Simulation summary

amorphous phase of In-Ga-Zn-O with 5:1:6 cation stoichiometry, O atom (bonded to 2 In and 2 Zn; 3.43 Å from the defect) at an O vacancy holding two H (charge +2; as one H on metal and a hydroxyl; the missing O was bonded to 1 In and 2 Zn; nearest metals Zn at 1.9 Å, Zn at 2.0 Å, In at 2.2 Å, Zn at 2.7 Å and Zn at 3.1 Å)
functional: r²SCAN
remark: such values missed their lab check; a learned potential made the glass
NQCC C_Q for ¹⁷O: -2.92 MHz
electric field gradient asymmetry parameter: 0.79

the reaction Si2Cl6* → 2 SiCl3* on Si-terminated CoSi2(111) precovered with 8.1 Cl per nm², 1.12 nm² cell
functional: optB88-vdW//rev-vdW-DF2
remark: the same calculation in rev-vdW-DF2 missed its lab check on clean surfaces' barriers; the barrier may be too high, as the path starts above the reactants' lowest state; the layer rearranges into a higher form than its reference, and a lower one may exist; only an estimate, as no saddle converged; further bonds break past the saddle
transition-state level on the energy profile, with the gas-phase reactant as zero: 5.38 eV

amorphous In-Ga-O with In:Ga = 3:1, In atom (bonded to 6 O; to 5 O without the defect; 3.68 Å from the defect) at an O vacancy holding one H (charge -1; as H on metal; the missing O was bonded to 3 In and 1 Ga; nearest metals Ga at 1.7 Å, In at 1.9 Å, In at 2.4 Å, In at 2.5 Å and In at 3.6 Å)
functional: LAK on r2SCAN geometries
remark: such values missed their lab check, which had only other elements; a learned potential made the glass; it may ionize in a larger cell; metals trap two of the electrons, and in HSE06 such forms are almost never as stable as charge +1
¹¹⁵In C_Q: 278 MHz

a single Pt adatom on bare MgO(100)
functional: PBEsol
remark: the same calculation in r2SCAN+rVV10 missed its lab check on metal adatoms
E_ads (vs. isolated atom, negative = bound): -2.886 eV